Q: What does DFT (PBEsol) give for a (110)-oriented surface of Y4ZrRuRhN (C2)?
A: The surface energy γ is 1.36 J/m².

Task: estimate the DFT (PBEsol) result for a (031)-oriented surface of Zr3O2 (Amm2).
Answer: surface energy γ 1.73 J/m²

Q: What does r2SCAN meta-GGA give for a (02-21)-oriented surface of CoRu3Sb9Te3 (R3) (no spin) (remark: may be polar)?
A: The surface energy γ is 0.84 J/m².

Q: What does r2SCAN meta-GGA give for a (012)-oriented surface of K2SnSi3O9·H2O (P2_1/c)?
A: The surface energy γ is 1.10 J/m².

Q: What does r2SCAN meta-GGA give for a (0001)-oriented surface of V5Ga2C3 (R-3m)?
A: The surface energy γ is 2.40 J/m².

Q: What does r2SCAN meta-GGA give for the (10-2) surface of YSbO4 (P-1)?
A: The surface energy γ is 1.39 J/m².

Q: What does r2SCAN meta-GGA give for a (001)-oriented surface of Pt5SbSe3 (Pc)?
A: The surface energy γ is 0.73 J/m².

Q: What does r2SCAN meta-GGA give for a (112)-oriented surface of CuAlAs4 (P4_1) (remark: may be polar)?
A: The surface energy γ is 0.69 J/m².

Task: estimate the r2SCAN meta-GGA result for a (001)-oriented surface of Cr3Al2Ge4 (I4/mmm).
Answer: surface energy γ 0.32 J/m²

Task: estimate the r2SCAN meta-GGA result for a (100)-oriented surface of Cu2ZnSiSe2S2 (C2).
Answer: surface energy γ 0.43 J/m²

Q: What does r2SCAN meta-GGA give for a (0001)-oriented surface of AgPd2Al5O10H2 (R-3m)?
A: The surface energy γ is 0.70 J/m².

Task: estimate the r2SCAN meta-GGA result for a (100)-oriented surface of Ca2AlTaN4 (I-4).
Answer: surface energy γ 1.57 J/m²

Q: What does r2SCAN meta-GGA give for a (101)-oriented surface of Os2GeP2S (Pm) (remark: may be polar)?
A: The surface energy γ is 1.66 J/m².

Q: What does r2SCAN meta-GGA give for a (0001)-oriented surface of KGa4AlSnP6 (P3m1) (remark: may be polar)?
A: The surface energy γ is 0.61 J/m².

Q: What does r²SCAN+rVV10 give for a (0001)-oriented surface of ScInSb2B3N3Te6 (P3)?
A: The surface energy γ is 0.14 J/m².

Task: estimate the r2SCAN meta-GGA result for a (100)-oriented surface of ZnBe3Se4 (P-43m).
Answer: surface energy γ 0.78 J/m²